Compound, Space group, Method, Surface energy γ [J/m²]
HfAsTe(010), Immm, r2SCAN, 0.51
Ba4KO5(105), Immm, r²SCAN+rVV10, 0.47
RhFe7(310), Im-3m, r2SCAN, 2.49
ReV3(100), Fm-3m, r2SCAN, 3.54
Sb3O4F(101), P2/c, r2SCAN, 0.25
In2Ba3O6(110), I4/mmm, r²SCAN+rVV10, 1.12
NbI3Cl(31-1), C2/m, r²SCAN+rVV10, 0.15
Al3Pt4Sc2(131), Cmce, r2SCAN, 1.67
Y3Te2Se2(101), C2/m, r²SCAN+rVV10, 0.64
Pd3Mo(011), Pmmn, r2SCAN, 2.12
Ta2TeSe2(10-1), P21/m, r²SCAN+rVV10, 0.37
V2CuO6(01-1), P-1, r2SCAN, 0.52